DFT-r2SCAN gives an In atom (bonded to 5 O; 3.93 Å from the defect) at an O vacancy holding two H (charge 0; as two H on metals; the missing O was bonded to 3 In; nearest metals In at 2.0 Å, In at 2.4 Å, In at 2.5 Å, In at 2.6 Å and In at 3.1 Å) in amorphous In-Ga-Zn oxide (In:Ga:Zn = 5:1:6) (remark: such values missed their lab check, which had only other elements; a learned potential made the glass; includes a lasting rearrangement of the glass) a quadrupole coupling C_Q of ¹¹⁵In of -83 MHz and a field-gradient asymmetry η of 0.79.
HSE06 on r2SCAN geometries gives an In atom (with a share of the trapped electrons; neighbours O at 2.19, 2.19, 2.19 and 2.37 Å; nearest metal In at 2.86 Å; 2.92 Å from the defect) at an O vacancy holding one H (charge -1; as H on metal; the missing O was bonded to 1 In and 2 Zn; nearest metals Zn at 1.9 Å, Zn at 2.3 Å, Zn at 2.9 Å, In at 2.9 Å and Zn at 3.3 Å) in amorphous In-Ga-Zn oxide (In:Ga:Zn = 1:1:2) (remark: such values missed their lab check, which had only other elements; a learned potential made the glass; it may ionize in a larger cell; metals trap two of the electrons, and in HSE06 such forms are almost never as stable as charge +1; includes a lasting rearrangement of the glass) a quadrupole coupling C_Q of ¹¹⁵In of 337 MHz and a field-gradient asymmetry η of 0.38.
r2SCAN with semicore states predicts that an In atom (bonded to 6 O at 2.12 to 2.62 Å) in non-crystalline In-Zn oxide of metal composition In:Zn = 1:1 (defect-free, melt-quenched sample 3) (remark: such values missed their lab check, which had only other elements; a learned potential made the glass) has a quadrupole coupling C_Q of ¹¹⁵In of -246 MHz.
HSE06 on r2SCAN geometries predicts that an In atom (bonded to 6 O at 2.05 to 2.27 Å) in amorphous 2:3:1 indium-gallium-zinc oxide (defect-free, melt-quenched sample 2) (remark: such values missed their lab check, which had only other elements; a learned potential made the glass) has a quadrupole coupling C_Q of ¹¹⁵In of 230 MHz.
HSE06 on r2SCAN geometries predicts that an In atom (bonded to 6 O; 3.98 Å from the defect) at interstitial H (charge -1; as H on metal; nearest metals Zn at 1.6 Å, In at 2.0 Å, In at 3.3 Å, Ga at 3.4 Å and In at 3.6 Å) in amorphous 2:2:1 indium-gallium-zinc oxide (remark: such values missed their lab check, which had only other elements; a learned potential made the glass; usually not the lowest form at this charge; includes a lasting rearrangement of the glass; the sign means little, as η is near 1) has a quadrupole coupling C_Q of ¹¹⁵In of 156 MHz.
LAK on r2SCAN geometries gives an In atom (bonded to 5 O at 2.02 to 2.25 Å) in non-crystalline In-Ga oxide of metal composition In:Ga = 1:1 (defect-free, melt-quenched sample 2) (remark: such values missed their lab check, which had only other elements; a learned potential made the glass; the sign means little, as η is near 1) a quadrupole coupling C_Q of ¹¹⁵In of 331 MHz.
DFT-r2SCAN gives an In atom (bonded to 5 O; 2.82 Å from the defect) at interstitial H (charge -1; as a hydroxyl; nearest metals In at 2.5 Å, In at 2.5 Å, In at 2.6 Å, In at 2.8 Å and In at 2.8 Å) in amorphous In$_{2}$O$_{3}$ (remark: such values missed their lab check, which had only other elements; a learned potential made the glass; it may ionize in a larger cell; metals trap two of the electrons, and in HSE06 such forms are almost never as stable as charge +1; includes a lasting rearrangement of the glass) a quadrupole coupling C_Q of ¹¹⁵In of 126 MHz and a field-gradient asymmetry η of 0.52.
LAK on r2SCAN geometries predicts that an In atom (bonded to 5 O at 2.06 to 2.25 Å) in amorphous InGaZnO$_{4}$ (defect-free, melt-quenched sample 4) (remark: such values missed their lab check, which had only other elements; a learned potential made the glass) has a quadrupole coupling C_Q of ¹¹⁵In of -170 MHz.
DFT-r2SCAN predicts that an In atom (bonded to 5 O and 1 H; to 5 O without the defect; 1.93 Å from the defect) at interstitial H (charge -1; as H on metal; nearest metals In at 1.9 Å, In at 1.9 Å, Ga at 2.8 Å, Ga at 2.9 Å and In at 3.2 Å) in amorphous In-Ga-Zn oxide (In:Ga:Zn = 4:2:3) (remark: such values missed their lab check, which had only other elements; a learned potential made the glass; usually not the lowest form at this charge) has a quadrupole coupling C_Q of ¹¹⁵In of -172 MHz and a field-gradient asymmetry η of 0.08.
LAK on r2SCAN geometries predicts that an In atom (bonded to 5 O at 2.09 to 2.27 Å) in amorphous 3:2:1 indium-gallium-zinc oxide (defect-free, melt-quenched sample 1) (remark: such values missed their lab check, which had only other elements; a learned potential made the glass) has a quadrupole coupling C_Q of ¹¹⁵In of 263 MHz.
HSE06 on r2SCAN geometries gives an In atom (bonded to 6 O; 3.17 Å from the defect) at an O vacancy holding two H (charge 0; as two H on metals; the missing O was bonded to 2 In and 1 Zn; nearest metals In at 2.1 Å, In at 2.1 Å, Zn at 2.2 Å, In at 3.2 Å and Zn at 3.2 Å) in amorphous 5:1:3 indium-gallium-zinc oxide (remark: such values missed their lab check, which had only other elements; a learned potential made the glass) a quadrupole coupling C_Q of ¹¹⁵In of 80 MHz.
LAK on r2SCAN geometries predicts that an In atom (bonded to 5 O; to 6 O without the defect; 2.28 Å from the defect) at an O vacancy (charge +2; the missing O was bonded to 3 In; nearest metals In at 2.3 Å, In at 2.3 Å, In at 2.5 Å, In at 3.1 Å and In at 3.2 Å) in amorphous 10:1:1 indium-gallium-zinc oxide (remark: such values missed their lab check, which had only other elements; a learned potential made the glass) has a quadrupole coupling C_Q of ¹¹⁵In of 357 MHz.